DFT results

clean Si(001)-2×1, band of the symmetric C-H stretch of CH3 bonded to Si (one mode per cell) at the reacting site after the step SiH3CH3(g) → SiH2CH3* + H* (at neighbouring atoms of two dimers in one row (bare Ge and bare Ge)), 2.4 nm² cell / GGA-PBEsol (remark: not checked against measurements; the product may have lower forms) / integrated IR absorption intensity per cell, polarised along the surface normal 0.0 km/mol